DFT results

SrCa2Mg2 (P4/mbm) by DFT-r2SCAN => ε″ (interband, 3 eV) 3.9, ε″ (interband, 5 eV) 2.3
KMnAlF6 (Pnma) by r2SCAN+U => mean Bader basin volume V_Bader of K 20.9 Å³, mean Bader basin volume V_Bader of Mn 9.8 Å³, mean Bader basin volume V_Bader of Al 3.0 Å³, mean Bader basin volume V_Bader of F 14.4 Å³
Y6FeGa2 (P-62m) by DFT-r2SCAN => formation energy per atom -0.29 eV per atom
Ta2BP (P63/mmc) by DFT-r2SCAN => Ta–B nearest-neighbor distance 2.28 Å, Ta–P nearest-neighbor distance 2.56 Å
K2SnBr4 (P21212) by r2SCAN+rVV10 => mean Bader basin volume V_Bader of K 21.5 Å³, mean Bader basin volume V_Bader of Sn 24.1 Å³, mean Bader basin volume V_Bader of Br 41.3 Å³
Rb4HgPu3S8 (R-3m) by r2SCAN+rVV10 => magnetization M 0.88 μB/atom
C3H6N4O (P21/c) by r2SCAN+rVV10 => mean atoms-in-molecules (AIM) charge on C 0.65 e, mean atoms-in-molecules (AIM) charge on H 0.18 e, mean atoms-in-molecules (AIM) charge on O -1.20 e, mean atoms-in-molecules (AIM) charge on N -0.46 e
LaAuGa2 (Cmcm) by DFT-r2SCAN => electron occupation of the 4s subshell per gallium atom 1.1, E_F-referenced center of mass of the occupied Ga 4s partial DOS -6.61 eV, electron occupation of the 4p subshell per gallium atom 2.1, E_F-referenced center of mass of the occupied Ga 4p partial DOS -3.05 eV
Pb3TeO4I2 (Amm2) by DFT-r2SCAN => calculated volume deformation potential of the minimum direct band gap 0.46 eV, modulus of hydrostatic compression 40.9 GPa
Mn2GaS4 (Fd-3m) by DFT-r2SCAN => E_F-referenced center of mass of the occupied S 3p partial DOS -3.57 eV
Ba2MgPt3Sn4 (P-4m2) by DFT-r2SCAN => ε″ (interband, 0.5 eV) 50, ε″ (interband, 0.75 eV) 31, ε″ (interband, 1 eV) 22, ε″ (interband, 1.25 eV) 19, ε″ (interband, 1.5 eV) 19, ε″ (interband, 2 eV) 12
HfTa2Si2 (P4/mbm) by DFT-r2SCAN => size of the Ta NMR quadrupolar coupling C_Q 371 MHz, highest zero-field quadrupole resonance frequency of the Ta nuclei 72.1 MHz, EFG tensor eigenvalue V_zz for Si -1.35 ×10²¹ V/m², η of the EFG at Si 1